CrMoP2 [P-6m2], P-6m2 order with 6% unlike pairs by HSE06 (remark: doubtful: it includes the strain energy of another functional's geometry) -> heat of formation -0.4 eV per atom
BeZnSnGeP4 [Aem2] by PET-MAD-S 1.6 (machine-learned potential) -> polycrystalline shear wave velocity 3.409 km/s, θ_D from the mean sound velocity 413.9 K